Computed values

Sc2Ag2AlGa (Amm2, #38) by DFT (PBEsol) (remark: doubtful: the cell and its end members may not have kept one structure) => alloy formation enthalpy from the P-6m2 parent compounds ScAgGa and ScAgAl -1.314 meV atom⁻¹
Sc4Ag4AlGa3 (Imm2, #44) by DFT (r2SCAN) (remark: doubtful: the cell and its end members may not have kept one structure) => alloy formation enthalpy from the P-6m2 parent compounds ScAgGa and ScAgAl -1.630 meV atom⁻¹